compound  space group  case  functional  remark  result
Ga5AlN6  R3  substitutional Fe on the Ga site (Fe_Ga) (site 1 of 3), 10% Fe  LDA  -  net spin magnetisation per cell 5 Bohr magnetons; maximum local spin moment 3.608 Bohr magnetons
Ga2SbAs  P3m1  neutral Sb vacancy (site 1 of 3), 36-atom cell, from the pure elements  PW91  doubtful: it includes the strain energy of another functional's geometry  E_form 2.4 eV
marcasite iron ditelluride  -  (010) slab, 15.4 Å film  PBEsol  doubtful  surface energy γ 1.1 J/m2
Nb3Mo3Al2C4  P-3m1  substitutional Ti on the Mo site (Ti_Mo) (6-fold site), 11.1% Ti  r2SCAN  -  cell parameter a 3.071 angstrom; length of lattice vector c 18.88 angstrom; average nearest-neighbor distance at the 6-coordinate dopant site 2.166 angstrom; volume change per atom -0.396 %